Computed values

Na2SrSnS4 (space group I-42m) was studied in r2SCAN, where its hole mass (harmonic mean over directions) equals 1.301 m_e.